Calculated properties

We ran r2SCAN+rVV10 on monoclinic PtS3Si (#12) and found that its enthalpy of formation is -0.69 eV per atom.

When trigonal BiKS2 (#164) is calculated with DFT (r2SCAN), the enthalpy of formation is -0.90 eV per atom.

We ran DFT (r2SCAN) on TaTi5C3 (R3) and found that its enthalpy of formation is -0.74 eV per atom.

We ran DFT-PBEsol on trigonal Ga2PtRh3 (#164) and found that its enthalpy of formation is -0.46 eV per atom.

When trigonal MgPbSe2 (#164) is calculated with hybrid DFT (HSE06), the enthalpy of formation is -0.93 eV per atom.

We ran SOGGA11 on monoclinic GaP4Sr2Tl3 (#8) and found that its enthalpy of formation is -0.49 eV per atom.

When orthorhombic Cs3I4Rb (#65) is calculated with DFT (LDA) (remark: doubtful: it includes the strain energy of another functional's geometry), the enthalpy of formation is -1.84 eV per atom.

When rhombohedral Bi2SSe (#160) is calculated with MACE-MPA-0 (machine-learned potential), the enthalpy of formation is -0.15 eV per atom.

When tetragonal NbRu6Ta (#123) is calculated with PET-OMAD-S (machine-learned potential), the enthalpy of formation is -0.16 eV per atom.

We ran BEEF-vdW on WNi2Pt2 (C2/m) and found that its enthalpy of formation is -0.20 eV per atom.

When triclinic Cu2GeSSe2TeZn (#1) is calculated with DFT (r2SCAN), the enthalpy of formation is -0.39 eV per atom.

We ran hybrid DFT (HSE06) on rhombohedral BiMg2O6Sb (#148) (remark: doubtful: it includes the strain energy of another functional's geometry) and found that its enthalpy of formation is -1.95 eV per atom.

As measured, K2O3Se (phase not stated) has a formation enthalpy of -979.5 kJ/mol (298 K). We ran DFT (r2SCAN) on trigonal K2O3Se (#164) and found that its enthalpy of formation is -1.60 eV per atom.

We ran DFT (LDA) on Sr6SnPbNF (F-43m) (remark: doubtful: it includes the strain energy of another functional's geometry) and found that its enthalpy of formation is -1.32 eV per atom.

When triclinic AgGa2LiSe3Te (#1) is calculated with r2SCAN+SOC (remark: doubtful: it includes the strain energy of another functional's geometry), the enthalpy of formation is -0.73 eV per atom.

We ran MACE-MPA-0 (machine-learned potential) on tetragonal AlBeInTe4 (#82) and found that its enthalpy of formation is -0.41 eV per atom.